Computed values

tetragonal WP (I41md), S substituting for P (S(P)), substitution level 1/18 / DFT (PBEsol) / electronic DOS in a window of about ±0.4 eV centered on the Fermi energy: 0.511 states/eV per atom
orthorhombic Al4NiCo2Ir (Pmm2), neutral Co antisite on the Ni site (Co(Ni)), 32-atom simulation cell / DFT (PBEsol) / electronic DOS in a window of about ±0.4 eV centered on the Fermi energy: 0.466 states/eV per atom / near-E_F spin polarization: 8.15 % / maximum spin magnetic moment on a single atom: 0.348 μ_B
Nb6BC3 (C2) / DFT (r2SCAN) / electronic DOS in a window of about ±0.4 eV centered on the Fermi energy: 0.384 states/eV per atom
orthorhombic MoSeTe (Pmn21), As substituting for Te (As(Te)) (site 1 of 2), doped with 12.5% arsenic / PBE+D3(BJ) / electronic DOS in a window of about ±0.4 eV centered on the Fermi energy: 0.337 states/eV per atom
rhombohedral PbMg5 (R32), neutral Pb vacancy defect (v(Pb)), 24-atom simulation cell / LDA (VWN) (remark: doubtful) / electronic DOS in a window of about ±0.4 eV centered on the Fermi energy: 0.453 states/eV per atom
orthorhombic Pt2Pd3NiSi3 (Amm2) / WC / electronic DOS in a window of about ±0.4 eV centered on the Fermi energy: 0.220 states/eV per atom
tetragonal Co2Fe3Mn3 (P-4m2) / DFT (PBEsol) (remark: doubtful) / electronic DOS in a window of about ±0.4 eV centered on the Fermi energy: 1.084 states/eV per atom / near-E_F spin polarization: 26.92 % / maximum spin magnetic moment on a single atom: 2.505 μ_B
rhombohedral Si2CGe (R3m), Mg substituting for Si (Mg(Si)) (next to 1 Ge and 3 Si), substitution level 1/14 / DFT (r2SCAN) / electronic DOS in a window of about ±0.4 eV centered on the Fermi energy: 0.123 states/eV per atom
trigonal Ge7C (P3m1), neutral Ge vacancy defect (v(Ge)) (site 7 of 7), 32-atom simulation cell / DFT-LDA (remark: doubtful) / electronic DOS in a window of about ±0.4 eV centered on the Fermi energy: 0.223 states/eV per atom
L12 Pt3Fe (Pm-3m), Ru substituting for Fe, 12.5% Ru / PBE+rVV10L (remark: not the ground state; doubtful) / electronic DOS in a window of about ±0.4 eV centered on the Fermi energy: 1.071 states/eV per atom / near-E_F spin polarization: -30.15 % / net magnetic moment of the simulation cell (spin only): 28.29 μ_B / maximum spin magnetic moment on a single atom: 3.266 μ_B
Heusler AlRu2Nb, neutral Ru antisite on the Al site (Ru(Al)), 32-atom simulation cell / DFT-LDA / electronic DOS in a window of about ±0.4 eV centered on the Fermi energy: 0.346 states/eV per atom
rutile MoO2 (P42/mnm), neutral Mo vacancy, 24-atom cell / DFT (PBE) / electronic DOS in a window of about ±0.4 eV centered on the Fermi energy: 0.491 states/eV per atom / near-E_F spin polarization: 24.35 % / net magnetic moment of the simulation cell (spin only): 7.731 μ_B / maximum spin magnetic moment on a single atom: 1.617 μ_B
trigonal Ga4B2P5Sb (P3m1), Hg substituting for Ga (Hg(Ga)) (site 2 of 4), substitution level 1/16 / DFT (r2SCAN) / electronic DOS in a window of about ±0.4 eV centered on the Fermi energy: 0.079 states/eV per atom
trigonal MoP (P3m1), S substituting for P (S(P)), substitution level 1/18 / DFT (r2SCAN) / electronic DOS in a window of about ±0.4 eV centered on the Fermi energy: 0.380 states/eV per atom
NiO (Fm-3m) / DFT (PBE) / electronic DOS in a window of about ±0.4 eV centered on the Fermi energy: 0.586 states/eV per atom / near-E_F spin polarization: -12.19 % / maximum spin magnetic moment on a single atom: 1.450 μ_B [experiment: ordered moment 1.77 μB (for Ni)]
tetragonal ordered Hf0.5Zr0.5N (P4/mmm), C substituting for N (C(N)) (next to 2 Hf and 4 Zr), substitution level 1/16 / DFT (PBEsol) / electronic DOS in a window of about ±0.4 eV centered on the Fermi energy: 0.298 states/eV per atom
Zr3Ti11MoN15 (Cm) / DFT (PBEsol) / electronic DOS in a window of about ±0.4 eV centered on the Fermi energy: 0.400 states/eV per atom
hexagonal ordered NbS0.5Se1.5 (P-6m2) / DFT-LDA (remark: doubtful) / electronic DOS in a window of about ±0.4 eV centered on the Fermi energy: 0.720 states/eV per atom
α-W / DFT-LDA / electronic DOS in a window of about ±0.4 eV centered on the Fermi energy: 0.487 states/eV per atom
monoclinic Hf5ZrC3N3 (Cm) / SCAN / electronic DOS in a window of about ±0.4 eV centered on the Fermi energy: 0.228 states/eV per atom / energy of mixing ΔE_mix (reference states: ZrHf5N6 and ZrHf5C6, both in space group C2/m): -66.51 meV/atom
trigonal AlTaZrC (P-3m1) / DFT (PBE) / electronic DOS in a window of about ±0.4 eV centered on the Fermi energy: 0.362 states/eV per atom
WMoAl10 (P312), Zn substituting for Al (site 4 of 5), 1 in 30 / DFT (PBEsol) / electronic DOS in a window of about ±0.4 eV centered on the Fermi energy: 0.216 states/eV per atom
PbSi2Ge3 (I-4m2) / DFT (PBEsol) / electronic DOS in a window of about ±0.4 eV centered on the Fermi energy: 0.113 states/eV per atom
hexagonal ZrSSe (P-6m2), Cl substituting for Se (Cl(Se)), substitution level 1/8 / DFT-LDA / electronic DOS in a window of about ±0.4 eV centered on the Fermi energy: 0.370 states/eV per atom
trigonal Ge2SbGaTe5 (P3m1) / DFT-LDA / electronic DOS in a window of about ±0.4 eV centered on the Fermi energy: 0.342 states/eV per atom
rock-salt VC (Fm-3m), Ti substituting for vanadium (Ti(V)), doped with 6.25% titanium / DFT-LDA / electronic DOS in a window of about ±0.4 eV centered on the Fermi energy: 0.513 states/eV per atom
SnGe15 (Cm) / DFT (r2SCAN) / electronic DOS in a window of about ±0.4 eV centered on the Fermi energy: 0.049 states/eV per atom
PtPdSi2 (Pmc21), under +2.4% of biaxial strain in the (010) plane (on the ordered crystal's own axes) / DFT (PBE) / electronic DOS in a window of about ±0.4 eV centered on the Fermi energy: 0.255 states/eV per atom
orthorhombic TiCrCuS4 (Imma) / DFT (r2SCAN) / electronic DOS in a window of about ±0.4 eV centered on the Fermi energy: 0.155 states/eV per atom / near-E_F spin polarization: 20.61 % / maximum spin magnetic moment on a single atom: 2.976 μ_B
rhombohedral NbTa2TiC4 (R3m), neutral Ti vacancy defect (v(Ti)), 32-atom simulation cell / DFT (r2SCAN) / electronic DOS in a window of about ±0.4 eV centered on the Fermi energy: 0.283 states/eV per atom
trigonal NbN (P-3m1), C substituting for N (C(N)), substitution level 1/18 / DFT (r2SCAN) / electronic DOS in a window of about ±0.4 eV centered on the Fermi energy: 0.314 states/eV per atom
orthorhombic Mo2TiSi6 (C222), neutral Mo vacancy defect (v(Mo)), 36-atom simulation cell / optB88-vdW / electronic DOS in a window of about ±0.4 eV centered on the Fermi energy: 0.369 states/eV per atom